WC predicts that KTlI2 in R3m has an elastic constant C13 of 12.92 GPa, an elastic constant C33 of 28.29 GPa, an elastic constant C44 of 10.59 GPa, a Poisson's ratio (Hill average) of 0.336, a longitudinal speed of sound in a polycrystal of 2.140 km/s and a transverse speed of sound in a polycrystal of 1.065 km/s.